{"compound": "low-density a-InGaZnO₄ model with ρ = 4.75 g·cm⁻³", "system": "O atom (bonded to 2 In and 1 Zn; 3.37 Å from the defect) at interstitial H (charge -1; as H on metal; nearest metals Zn at 1.7 Å, In at 1.9 Å, In at 3.4 Å, Zn at 3.5 Å and Ga at 3.5 Å)", "method": "LAK on r2SCAN geometries", "remark": "such values missed their lab check; a learned potential made the glass; usually not the lowest form at this charge; includes a lasting rearrangement of the glass", "quadrupole coupling C_Q of ¹⁷O [MHz]": 2.89}
{"compound": "amorphous In-Ga-Zn-O (In:Ga:Zn = 1:2:1)", "system": "O atom (bonded to 2 Ga and 1 Zn at 1.81 to 2.02 Å), melt-quench model no. 4, without defects", "method": "LAK on r2SCAN geometries", "remark": "such values missed their lab check; a learned potential made the glass", "quadrupole coupling C_Q of ¹⁷O [MHz]": 5.24}